First-principles data

Vacancy-mediated fluorine self-diffusion in MgSb₂F₁₂ (magnesium hexafluoroantimonate) [P-1] (ion charge: -1, path: the easiest that leads in all three directions) was studied in r2SCAN+rVV10 on a learned potential's paths, where its migration barrier in all three directions equals 0.78 eV.
Calcium interstitial migration in inverse perovskite Ca₃SnO (ion charge: 2, path: the easiest that leads in all three directions) was studied in r2SCAN on a learned potential's paths, where its migration barrier in all three directions equals 0.32 eV.
Within r2SCAN on a learned potential's paths, vacancy-mediated silicon self-diffusion in C54 titanium disilicide [Fddd] (path: the easiest that leads in all three directions) is found to have a migration barrier in all three directions of 0.74 eV.
Vacancy-mediated zinc self-diffusion in BaZnO₂ (barium zincate) [P3₁21] (ion charge: 2, path: the easiest that leads in all three directions) was studied in r2SCAN on a learned potential's paths, where its migration barrier in all three directions equals 2.86 eV.